Calculated properties

crystal	space group	system	functional	result
ZrTi6Sn4	#166	biaxially strained by +1% in the (0001) plane	DFT-LDA	density of states N(E) averaged over approximately EF ± 0.4 eV 1.106 states/eV per atom
Cr2ZrTiN4	#12	collinear up-up-down state	r²SCAN-L	density of states N(E) averaged over approximately EF ± 0.4 eV 0.487 states/eV per atom; spin polarization near the Fermi level -9.71 %; largest on-site spin moment 2.414 μ_B; E − E(FM start) 206.2 meV per Cr atom